Crystal, Space group, Case, Functional, Cell volume per atom [Å³ per atom]
HfV2Ta6C6, Immm, -, PET-OMAD-S (machine-learned potential), 12.3
Sc3C2, P-3m1, -, OFR2, 16.3
ZnGaNO, "Pca21, No. 29", under uniaxial strain of -3% in the [100] direction, PET-OMat-S (machine-learned potential), 11.9
Rh3In4, "R-3m, No. 166", -, DFT-LDA, 17.6